TASK gives Ir substituting for Ta in Ba2AlTaO6 (Fm-3m) (1 in 4) a net spin magnetic moment per cell of 1.999 μ_B and a max. atomic spin moment ms of 1.077 μ_B.